{"formula": "cubic Mo3Ga2O12", "sg": "Ia-3d", "xc": "r²SCAN+U", "energy of formation [eV/atom]": -1.92}
{"formula": "Zr4Pb2C3", "sg": "R-3m", "xc": "r2SCAN meta-GGA", "energy of formation [eV/atom]": -0.77}
{"formula": "orthorhombic Ga6Cu6Ta", "sg": "Immm", "xc": "DFT (PBEsol)", "energy of formation [eV/atom]": -0.15}
{"formula": "hexagonal Ni4YGe", "sg": "P-6m2", "xc": "r2SCAN meta-GGA", "energy of formation [eV/atom]": -0.44}
{"formula": "orthorhombic Sc6Ge7Br", "sg": "Cmcm", "xc": "r²SCAN+rVV10", "energy of formation [eV/atom]": -0.89}
{"formula": "TaMnB", "sg": "Pnma", "xc": "r2SCAN meta-GGA", "energy of formation [eV/atom]": -0.54}
{"formula": "cubic SnMg15Te16", "sg": "I-43m", "xc": "r2SCAN meta-GGA", "energy of formation [eV/atom]": -0.98}
{"formula": "TiSi2P2SeS", "sg": "Pnma", "xc": "r2SCAN meta-GGA", "energy of formation [eV/atom]": -0.70}
{"formula": "Al13TiO7N9", "sg": "Pm", "xc": "r2SCAN meta-GGA", "energy of formation [eV/atom]": -2.20}
{"formula": "hexagonal TiAl2La2SrO9", "sg": "P6_3/mmc", "xc": "r2SCAN meta-GGA", "energy of formation [eV/atom]": -3.51}
{"formula": "hexagonal Pt3Sc5", "sg": "P6_3/mcm", "xc": "r2SCAN meta-GGA", "energy of formation [eV/atom]": -1.09}
{"formula": "rhombohedral TaErCa2O6", "sg": "R3", "xc": "r2SCAN meta-GGA", "energy of formation [eV/atom]": -3.49}
{"formula": "cubic ZnCo2Nb", "sg": "Fm-3m", "xc": "r2SCAN meta-GGA", "energy of formation [eV/atom]": -0.18}
{"formula": "NiSeO3", "sg": "Pnma", "observed": "NiSeO3 (phase not stated): formation enthalpy -135.6 kcal/mol, or -1.176 eV/atom (298 K)", "xc": "r²SCAN+U+rVV10", "energy of formation [eV/atom]": -1.07}
{"formula": "Hf2N2Po", "sg": "C2/c", "xc": "r2SCAN meta-GGA", "energy of formation [eV/atom]": -1.53}
{"formula": "monoclinic Al2MgCaSi2N6", "sg": "P2_1", "xc": "r2SCAN meta-GGA", "energy of formation [eV/atom]": -1.47}